Simulation summary

When a short-circuited Pt(111)/wurtzite AlN(0001)/Pt(111) capacitor (8 cation planes thick, fcc Pt strained to fit the film, abrupt single-domain model, with 1 N added for each outermost cation at its top interface, polarized away from the top interface, planes counted from the interface that the polarization points away from) is calculated with r2SCAN+rVV10 (remark: not checked against measurements; an electrode reconstructed), the out-of-plane polar cation-anion offset in cation plane 1 is 0.58 Å, the out-of-plane polar cation-anion offset in cation plane 2 is 0.58 Å, the out-of-plane polar cation-anion offset in cation plane 3 is 0.58 Å, the out-of-plane polar cation-anion offset in cation plane 4 is 0.58 Å, the out-of-plane polar cation-anion offset in cation plane 5 is 0.58 Å and the out-of-plane polar cation-anion offset in cation plane 6 is 0.58 Å. We ran r2SCAN+rVV10 on a short-circuited Al(111)/wurtzite AlN(0001)/Al(111) capacitor (8 cation planes thick, fcc Al strained to fit the film, abrupt single-domain model, polarized from bottom to top, with one N vacancy in the layer of cation plane 4 from the bottom, one per 58 Å², neutral cell, planes counted from the interface that the polarization points away from) (remark: not checked against measurements; an electrode reconstructed) and found that its out-of-plane polar cation-anion offset in cation plane 1 is 0.53 Å, its out-of-plane polar cation-anion offset in cation plane 2 is 0.54 Å, its out-of-plane polar cation-anion offset in cation plane 3 is 0.54 Å, its out-of-plane polar cation-anion offset in cation plane 4 is 0.60 Å, its out-of-plane polar cation-anion offset in cation plane 5 is 0.62 Å and its out-of-plane polar cation-anion offset in cation plane 6 is 0.62 Å.